SrCuScSe$_{3}$ (Cmcm, No. 63) was studied in DFT-r2SCAN, where its bulk modulus equals 56 GPa. La$_{2}$CoAuC (P4/mmm, No. 123) was studied in DFT-r2SCAN, where its net moment equals 0.00 μB per atom.